baddeleyite-type hafnium dioxide, interstitial F atom next to an interstitial H atom (Fᵢ–Hᵢ), net spin moment: 1 μB for charge +1, 0 μB for charge 0 / HSE06 (remark: such values missed their lab check) / effective vibrational energy ħΩ of the charge +1 state along the +1/0 configuration coordinate: 29 meV / reorganisation energy λ for q = 0, starting at the q = +1 equilibrium geometry: 1.68 eV / S_HR in charge state 0, from the geometry of charge state +1: 48 / effective vibrational energy ħΩ of the charge 0 state along the +1/0 configuration coordinate: 32 meV / free-to-bound emission linewidth at 0 K (electron capture in charge state +1): 0.61 eV
β-trisilicon tetranitride (space group P6₃/m, No. 176), native Si interstitial (Siᵢ), spin magnetic moments of 1 and 0 μB in charge states +3 and +2, respectively, metastable in charge state +2 / r2SCAN (remark: one charge would lose its carrier to a band; such values missed their lab check) / effective vibrational energy ħΩ of the charge +3 state along the +3/+2 configuration coordinate: 51 meV / reorganisation energy λ for q = +2, starting at the q = +3 equilibrium geometry: 1.19 eV / S_HR in charge state +2, from the geometry of charge state +3: 24 / effective vibrational energy ħΩ of the charge +2 state along the +3/+2 configuration coordinate: 44 meV / free-to-bound emission linewidth at 0 K (electron capture in charge state +3): 0.66 eV